With r2SCAN, we obtain for Y-doped polar orthorhombic HfO2 (Pca2₁) with Y on 6.25% of cation sites and charge-compensating vacancies on 1.56% of O sites ((111) film, -1% biaxial strain, one Hf30Y2O63 SQS, lowest-barrier unconstrained switching path found, 32 f.u.) (remark: not checked against measurements) a polarization switching barrier of 35.2 meV per formula unit.
Calculations on gaseous NbF5(AsH3) (name: (arsine)pentafluoroniobium) with CCSD(T)//ωB97X-D3(BJ) (remark: not checked against measurements) yield a vertical ionisation energy (VIE) of 11.61 eV, an AIE (cation is a loosely bound fragment complex) of 9.59 eV, a vertical electron affinity EA_v of 0.86 eV, an adiabatic EA of 1.70 eV and an anion vertical detachment energy of 2.35 eV.
With HSE06, we obtain for the P_Si-H_i associate in alpha-quartz silicon(IV) oxide (spin state with total moment 1 μB for defect charge -1 and 0 μB for defect charge -2, metastable form of the defect at charge -1) (remark: one charge is never the lowest (negative U); the pair isn't bound at some charges; such values missed their lab check) a Franck–Condon energy E_FC in final charge state -1, from the ground-state geometry of initial charge state -2 of 1.55 eV, a S (q = -1, from the q = -2 geometry) of 50, an effective phonon energy ħΩ in charge state -1, along the -1/-2 configuration coordinate of 26 meV, a Franck–Condon energy E_FC in final charge state -2, from the ground-state geometry of initial charge state -1 of 1.81 eV, a S (q = -2, from the q = -1 geometry) of 52 and an effective phonon energy ħΩ in charge state -2, along the -1/-2 configuration coordinate of 30 meV.
Calculations on the reaction Ir(CH2CHCHCH2)(Cp)* → Ir(Cp)* + CH2CHCHCH2* on Ir(111) precovered with 7.4 O per nm² (slab cell with a surface area of 1.61 nm²) with r2SCAN+rVV10//rev-vdW-DF2 (remark: the same calculation in rev-vdW-DF2 missed its lab check on clean surfaces' barriers; DFT didn't follow the whole path; the clean surface's value is doubtful; it binds differently on the clean surface) yield a change in transition-state energy from the clean surface, with both energies relative to the gas of 0.44 eV.
Calculations on the P21/c monoclinic phase of ZrO2 with Al dopants at 12.5% of cation sites and charge-neutralizing O vacancies at 3.12% of sites (film constrained in plane to the (001) net of the polar phase, biaxially strained by -2%, own lowest-energy orientation, alloy modeled by one Zr28Al4O62 SQS) with PBEsol (remark: not checked against measurements) yield a smallest pseudocubic lattice constant of 4.909 angstrom, a middle pseudocubic lattice parameter of 5.155 angstrom and a largest pseudocubic lattice parameter of 5.294 angstrom.
With PBEsol, we obtain for a (101) superlattice of rutile TiO2 and HfO2 (1 and 3 cation planes in turn, stress-free, space group Pc, the ideal rutile cell's axes) (remark: not checked against measurements) a length of lattice vector a of 4.778 angstrom, a b of 4.784 angstrom, a lattice constant c of 3.149 angstrom, a V/Z of 35.98 Å³ and a largest deviation of α, β or γ from 90° of 0.3 °.
Calculations on the In_Ti defect in hexagonal pentatitanium trisilicide in P63/mcm (most favorable crystallographically distinct site) with RPBE on r2SCAN geometries (remark: not checked against measurements) yield an In impurity formation energy, referenced to bulk In and bulk Ti of 1.93 eV.
Calculations on the reaction Si-Si + HCl → Si-Cl + H-Si of one molecule with one Si-Si bond in a-Si:H with 10 at.% H (H12Si108 model) (for cleavage of one 2.33 Å bond selected for a low saddle-point energy, between the attacked Si (bonded to 4 Si) and the leaving Si (bonded to 4 Si, at 89°, 111° and 134° to the bond)) with rev-vdW-DF2 on r2SCAN+rVV10 geometries (remark: the same calculation in r2SCAN+rVV10 missed its lab check on reaction energies; a learned potential made the glass; some cells of the glass have a lower form) yield a reaction energy ΔE referenced to the isolated molecule and the bare glass, negative if favorable of -0.29 eV.